First-principles data

Task: estimate the RPBE result for tetragonal Nb₅Ge₃.
Answer: volume 17.1 Å³ per atom

Task: estimate the rVV10 result for manganese thiophosphate (C2/m).
Answer: volume 20.6 Å³ per atom